First-principles data

We ran RPBE at r²SCAN's lattice on S on Zn's site in zinc-blende ZnS (F-43m) (charge 0, C3v symmetry) (remark: the structure may be metastable in r2SCAN; the structure changed as it relaxed; may depend on the cell's size and k-points) and found that its mean distance from S to 3 S neighbours (for the defect's S) is 2.334 Å.